rev-vdW-DF2 run on WAs2 [I4/mcm] finished: energy of formation = 0.2 eV per atom
TPSS run on tetragonal Ag3In4Sn [P4mm, #99] (remark: doubtful: it includes the strain energy of another functional's geometry) finished: energy of formation = 0.0 eV per atom